Simulation summary

## Zn-doped GaN (P63mc, 2.78% of Ga sites substituted, 1.2×10²¹ cm⁻³), periodic array of neutral dopants, at the undoped r2SCAN lattice, no spin-orbit coupling
HSE06 on r2SCAN geometries results
remark: not checked against measurements; its carriers are neither clearly free nor bound; the valence band edge is ill-defined
calculated minority-spin in-gap impurity band centroid above the valence band edge: 0.21 eV
calculated E_bottom(in-gap impurity band, minority spin) − E_VBM: 0.17 eV
calculated top of the minority-spin in-gap impurity band relative to the VBM: 0.37 eV
band filling of the minority-spin impurity states in the gap: 25 %
Zn-projected weight of the in-gap impurity band (minority spin): 8 %
proportion of the impurity-induced minority-spin gap states on the zinc atom's nearest neighbours: 37 %

## 3C-SiC (space group F-43m) doped with 1.5×10²¹ cm⁻³ In occupying 3.12% of the Si sites, periodic array of neutral dopants, at the undoped r2SCAN lattice, no spin-orbit coupling
TASK on r2SCAN geometries results
remark: not checked against measurements; its carriers are neither clearly free nor bound; the valence band edge is ill-defined
calculated minority-spin in-gap impurity band centroid above the valence band edge: 0.10 eV
calculated E_bottom(in-gap impurity band, minority spin) − E_VBM: -0.05 eV
calculated top of the minority-spin in-gap impurity band relative to the VBM: 0.26 eV
band filling of the minority-spin impurity states in the gap: 58 %
In-projected weight of the in-gap impurity band (minority spin): 12 %
proportion of the impurity-induced minority-spin gap states on the indium atom's nearest neighbours: 29 %

## B-substituted 4H-SiC (P63mc, 6.25% of C atoms replaced, dopant density 3.0×10²¹ cm⁻³), periodic array of neutral dopants, site beside 4 Si (quasi-cubic), at the undoped r2SCAN lattice, site symmetry 3m, no spin-orbit coupling
HSE06 on r2SCAN geometries results
remark: not checked against measurements; another form is close in energy, and other methods may prefer it; its carriers are neither clearly free nor bound; the valence band edge is ill-defined
calculated minority-spin in-gap impurity band centroid above the valence band edge: 0.65 eV
calculated E_bottom(in-gap impurity band, minority spin) − E_VBM: -0.31 eV
calculated top of the minority-spin in-gap impurity band relative to the VBM: 1.33 eV
band filling of the minority-spin impurity states in the gap: 22 %
B-projected weight of the in-gap impurity band (minority spin): 28 %
proportion of the impurity-induced minority-spin gap states on the boron atom's nearest neighbours: 29 %

## 3C-SiC (F-43m) with N on 3.7% of the Si sites (1.8×10²¹ cm⁻³), periodic array of neutral dopants, at the undoped r2SCAN lattice, site symmetry 3m, no spin-orbit coupling
LAK on r2SCAN geometries results
remark: not checked against measurements; the valence band edge is ill-defined
calculated minority-spin in-gap impurity band centroid above the valence band edge: 0.33 eV
calculated E_bottom(in-gap impurity band, minority spin) − E_VBM: -0.29 eV
calculated top of the minority-spin in-gap impurity band relative to the VBM: 0.73 eV
band filling of the minority-spin impurity states in the gap: 100 %
N-projected weight of the in-gap impurity band (minority spin): 22 %
proportion of the impurity-induced minority-spin gap states on the nitrogen atom's nearest neighbours: 27 %

## GaN (P63mc) with Si on 2.08% of the N sites (9.2×10²⁰ cm⁻³), periodic array of neutral dopants, at the undoped r2SCAN lattice, no spin-orbit coupling
TASK on r2SCAN geometries results
remark: not checked against measurements; the valence band edge is ill-defined
calculated minority-spin in-gap impurity band centroid above the valence band edge: 0.96 eV
calculated E_bottom(in-gap impurity band, minority spin) − E_VBM: 0.75 eV
calculated top of the minority-spin in-gap impurity band relative to the VBM: 1.12 eV
band filling of the minority-spin impurity states in the gap: 67 %
Si-projected weight of the in-gap impurity band (minority spin): 22 %
proportion of the impurity-induced minority-spin gap states on the silicon atom's nearest neighbours: 27 %

## 2H-WSe2 (space group P63/mmc) with N replacing 2.08% of the Se atoms (6.7×10²⁰ cm⁻³), bulk layered crystal, periodic array of neutral dopants, at the undoped r2SCAN+rVV10 lattice, no spin-orbit coupling
r2SCAN on r2SCAN+rVV10 geometries results
remark: not checked against measurements; its carriers are neither clearly free nor bound; the valence band edge is ill-defined
calculated minority-spin in-gap impurity band centroid above the valence band edge: 0.07 eV
calculated E_bottom(in-gap impurity band, minority spin) − E_VBM: -0.05 eV
calculated top of the minority-spin in-gap impurity band relative to the VBM: 0.23 eV
band filling of the minority-spin impurity states in the gap: 31 %
N-projected weight of the in-gap impurity band (minority spin): 12 %
proportion of the impurity-induced minority-spin gap states on the nitrogen atom's nearest neighbours: 16 %

## SiGe (F-43m) with N on 3.7% of the Ge sites (8.7×10²⁰ cm⁻³), ordered alloy, periodic array of neutral dopants, at the undoped r2SCAN lattice, site symmetry 3m, no spin-orbit coupling
HSE06 on r2SCAN geometries results
remark: not checked against measurements; another form is close in energy, and other methods may prefer it
calculated minority-spin in-gap impurity band centroid above the valence band edge: 0.87 eV
calculated E_bottom(in-gap impurity band, minority spin) − E_VBM: 0.23 eV
calculated top of the minority-spin in-gap impurity band relative to the VBM: 1.18 eV
band filling of the minority-spin impurity states in the gap: 1 %
N-projected weight of the in-gap impurity band (minority spin): 8 %
proportion of the impurity-induced minority-spin gap states on the nitrogen atom's nearest neighbours: 29 %

## O-doped InP (F-43m, 6.1×10²⁰ cm⁻³, 3.12% of P sites substituted), periodic array of neutral dopants, at the undoped r2SCAN+rVV10 lattice, no spin-orbit coupling
TASK on r2SCAN geometries results
remark: not checked against measurements; its carriers are neither clearly free nor bound
calculated minority-spin in-gap impurity band centroid above the valence band edge: 1.73 eV
calculated E_bottom(in-gap impurity band, minority spin) − E_VBM: 1.16 eV
calculated top of the minority-spin in-gap impurity band relative to the VBM: 1.85 eV
band filling of the minority-spin impurity states in the gap: 4 %
O-projected weight of the in-gap impurity band (minority spin): 6 %
proportion of the impurity-induced minority-spin gap states on the oxygen atom's nearest neighbours: 39 %

## 3C-SiC (space group F-43m) doped with 1.8×10²¹ cm⁻³ B occupying 3.7% of the C sites, periodic array of neutral dopants, at the undoped r2SCAN lattice, no spin-orbit coupling
HSE06 on r2SCAN geometries results
remark: not checked against measurements; its carriers are neither clearly free nor bound; the valence band edge is ill-defined
calculated minority-spin in-gap impurity band centroid above the valence band edge: 0.47 eV
calculated E_bottom(in-gap impurity band, minority spin) − E_VBM: -0.02 eV
calculated top of the minority-spin in-gap impurity band relative to the VBM: 0.72 eV
band filling of the minority-spin impurity states in the gap: 56 %
B-projected weight of the in-gap impurity band (minority spin): 22 %
proportion of the impurity-induced minority-spin gap states on the boron atom's nearest neighbours: 21 %

## 3C-SiC (space group F-43m) doped with 1.5×10²¹ cm⁻³ N occupying 3.12% of the Si sites, periodic array of neutral dopants, at the undoped r2SCAN lattice, site symmetry 3m, no spin-orbit coupling
HSE06 on r2SCAN geometries results
remark: not checked against measurements; the valence band edge is ill-defined
calculated minority-spin in-gap impurity band centroid above the valence band edge: 0.40 eV
calculated E_bottom(in-gap impurity band, minority spin) − E_VBM: 0.10 eV
calculated top of the minority-spin in-gap impurity band relative to the VBM: 0.63 eV
band filling of the minority-spin impurity states in the gap: 100 %
N-projected weight of the in-gap impurity band (minority spin): 24 %
proportion of the impurity-induced minority-spin gap states on the nitrogen atom's nearest neighbours: 24 %

## SiGe (space group F-43m) doped with N to 1.5×10²¹ cm⁻³ (6.25% substitution of Si), ordered alloy, periodic array of neutral dopants, at the undoped r2SCAN lattice, no spin-orbit coupling
LAK on r2SCAN geometries results
remark: not checked against measurements
calculated minority-spin in-gap impurity band centroid above the valence band edge: 0.82 eV
calculated E_bottom(in-gap impurity band, minority spin) − E_VBM: 0.30 eV
calculated top of the minority-spin in-gap impurity band relative to the VBM: 1.00 eV
band filling of the minority-spin impurity states in the gap: 32 %
N-projected weight of the in-gap impurity band (minority spin): 13 %
proportion of the impurity-induced minority-spin gap states on the nitrogen atom's nearest neighbours: 39 %

## 4H-SiC (P63mc) with B on 2.78% of the C sites (1.3×10²¹ cm⁻³), periodic array of neutral dopants, site beside 4 Si (quasi-cubic), at the undoped r2SCAN lattice, site symmetry 3m, no spin-orbit coupling
DFT-r2SCAN results
remark: not checked against measurements; another form is close in energy, and other methods may prefer it; its carriers are neither clearly free nor bound; the valence band edge is ill-defined
calculated minority-spin in-gap impurity band centroid above the valence band edge: 0.21 eV
calculated E_bottom(in-gap impurity band, minority spin) − E_VBM: -0.14 eV
calculated top of the minority-spin in-gap impurity band relative to the VBM: 0.43 eV
band filling of the minority-spin impurity states in the gap: 40 %
B-projected weight of the in-gap impurity band (minority spin): 19 %
proportion of the impurity-induced minority-spin gap states on the boron atom's nearest neighbours: 19 %

## 2H-MoSe2 (space group P63/mmc) with N replacing 2.08% of the Se atoms (6.7×10²⁰ cm⁻³), bulk layered crystal, periodic array of neutral dopants, at the undoped r2SCAN+rVV10 lattice, no spin-orbit coupling
LAK on r2SCAN+rVV10 geometries results
remark: not checked against measurements; its carriers are neither clearly free nor bound; the valence band edge is ill-defined
calculated minority-spin in-gap impurity band centroid above the valence band edge: 0.15 eV
calculated E_bottom(in-gap impurity band, minority spin) − E_VBM: 0.06 eV
calculated top of the minority-spin in-gap impurity band relative to the VBM: 0.28 eV
band filling of the minority-spin impurity states in the gap: 10 %
N-projected weight of the in-gap impurity band (minority spin): 12 %
proportion of the impurity-induced minority-spin gap states on the nitrogen atom's nearest neighbours: 16 %

## 2H-MoTe2 (space group P63/mmc) with P replacing 2.08% of the Te atoms (5.4×10²⁰ cm⁻³), bulk layered crystal, periodic array of neutral dopants, at the undoped r2SCAN+rVV10 lattice, no spin-orbit coupling
r2SCAN on r2SCAN+rVV10 geometries results
remark: not checked against measurements; its carriers are neither clearly free nor bound; the valence band edge is ill-defined
calculated minority-spin in-gap impurity band centroid above the valence band edge: 0.26 eV
calculated E_bottom(in-gap impurity band, minority spin) − E_VBM: 0.19 eV
calculated top of the minority-spin in-gap impurity band relative to the VBM: 0.34 eV
band filling of the minority-spin impurity states in the gap: 3 %
P-projected weight of the in-gap impurity band (minority spin): 16 %
proportion of the impurity-induced minority-spin gap states on the phosphorus atom's nearest neighbours: 20 %